PBEsol gives LaAg2Al2 (I4/mmm) (+3% uniaxial strain along [110]) a mean atomic volume of 21 Å³ per atom. MS0 gives α-GeTe (R3m) (+2% uniaxial strain along [11-20]) a strain-induced change in total energy of 2.878 meV/atom and a uniaxial normal stress (compression negative) of 1.736 GPa. PBEsol gives monoclinic K3Cs5S2Se2 (Cm, No. 8) (+2.4% uniaxial strain along [100], other dimensions held) a strain-induced change in total energy of 1.582 meV/atom and a uniaxial normal stress (compression negative) of 0.492 GPa. HISS gives monoclinic WF3 (C2/m, No. 12) (+0.8% biaxial strain in the (001) plane) a calculated minimum vertical band gap of 1.301 eV. WC gives tetragonal Sn2SrCa2O7 (I4/mmm, No. 139) a calculated minimum vertical band gap of 2.678 eV. r2SCAN gives Cs2ThBrCl4I (I4mm) (remark: doubtful: the cell and its end members may not have kept one structure) a mixing energy relative to Cs2ThBr5I and Cs2ThCl5I in the I4mm structure of -1.400 meV/atom. BEEF-vdW predicts that monoclinic SnCdPbMgTe4 (P2/m, No. 10) has a Voigt–Reuss–Hill shear modulus of 19.42 GPa, a Young's modulus (Voigt–Reuss–Hill average) of 50.13 GPa, a maximum phonon frequency at Γ (simulation cell) of 171.5 cm^-1, a mixing energy relative to Pb2CdSnTe4 and Mg2CdSnTe4 in the P2/m structure of 7.425 meV/atom, a Poisson's ratio (Voigt–Reuss–Hill average) of 0.291 and a polycrystalline longitudinal sound velocity of 3.225 km s⁻¹. r2SCAN predicts that hexagonal BaCsCO3F (P-6m2, No. 187) has a static ε_r of 8. PET-OMat-S (machine-learned potential) predicts that WGeSi (C2/c) has a lowest zone-centre optic mode frequency (negative when imaginary) of 117.8 cm^-1. PBEsol+D3(BJ) gives orthorhombic PF3 (Ama2, No. 40) (at 1 GPa) a calculated bandgap energy of 5.4 eV. PBEsol gives RbClF6 (R-3m) a C13 of 6.56 GPa, a C33 of 33.27 GPa, a C44 of 3.84 GPa, a Poisson's ratio (Voigt–Reuss–Hill average) of 0.318, a polycrystalline longitudinal sound velocity of 2.637 km s⁻¹ and an isotropic aggregate V_S of 1.363 km s⁻¹. HSE06 predicts that Hg7Sn (Fm-3m) (remark: without LO-TO splitting) has a highest-frequency Γ mode without LO–TO splitting of 85 cm^-1.